At the r2SCAN meta-GGA level, an O atom (neighbours Zn at 1.83 Å (which has 3 O), In at 2.15 Å (6 O), In at 2.20 Å (6 O)) in low-density amorphous structure of InGaZnO$_{4}$ at 4.75 grams per cubic centimetre (defect-free quenched configuration #8) (remark: not checked against measurements; a learned potential made the glass) shows an initial-state O 1s core-level shift (CLS) from the mean O binding energy in the defect-free film of -0.73 eV.